{"compound": "CH₂ adsorbed on Ru(0001) precovered with 1.3 dmbd per nm²", "system": "1.59 nm² cell, dmbd: 2,3-dimethylbutadiene", "method": "RPBE//rev-vdW-DF2", "remark": "the same calculation in rev-vdW-DF2 missed its lab check on clean surfaces; the clean surface's cell may differ in width", "E_ads − E_ads(clean surface), positive if weaker [eV]": 0.02}
{"compound": "Mo–cyclo[CCHCHCHCHCH] fragment on the Mo(321) surface carrying 7.2 preadsorbed C atoms per nm²", "system": "supercell area of 1.11 nm²", "method": "r²SCAN+rVV10//rev-vdW-DF2", "remark": "the same calculation in rev-vdW-DF2 missed its lab check on clean surfaces; the surface itself rearranges; the layer rearranges into a higher form than its reference, and a lower one may exist; an adsorbate's ring lies on the surface, and has nearly left its metal", "E_ads − E_ads(clean surface), positive if weaker [eV]": -0.45}